Within RPBE//rev-vdW-DF2, the dissociation step *CC(O)O → *CO2 + *C on the (321) facet of Mo (remark: not checked against measurements) is found to have an energy change of the surface reaction, each species adsorbed on its own of 0.08 eV.
The reaction [C6H15O3Si]* + Hf(NMe2)4 → NMe2* + [C6H15O3Si]Hf(NMe2)3* (Hf(NMe2)4 = tetrakis(dimethylamido)hafnium) at a full inhibitor layer of trimethoxy(propyl)silane (bound by Si(nPr)(OMe)3 → SiC6H15O3* + ½ H2; 1.9 per nm²) on clean (0001) facet of Ru (A = 1.57 nm² per cell) was studied in rev-vdW-DF2//r²SCAN+rVV10 (remark: not checked against measurements), where its ΔE_r for forming the adsorbed products from the non-interacting reactants equals 0.28 eV.